DFT results

[r2SCAN+rVV10] monoclinic Ba2SnI6 (No. 12): average distance from the Ba site to its 6 nearest neighbors = 3.466 Å
[r2SCAN] monoclinic Sr5BaO6 (No. 12): average distance from the Ba site to its 6 nearest neighbors = 2.692 Å